Computed values

Q: What does r²SCAN+rVV10 give for the band of the C-C stretch of CH bonded to two C and Hf (mixed with the bend of CH bonded to two C and Hf; the higher in wavenumber of 2 such; 4 modes per cell) at the reacting site before the step O-Hf(C5H5)2Cl* + H2O → O-Hf(C5H5)2(OH)* + HCl (earlier: HfCp2Cl2 binds at O-H and loses Cl as HCl) on (101)-oriented alpha-cristobalite SiO2 with 4.9 Q3 Si-OH surface sites per nm² (1.6 nm² cell) (remark: not checked against measurements)?
A: The IR band intensity per simulation cell (electric field along the surface normal) is 1.2 km/mol.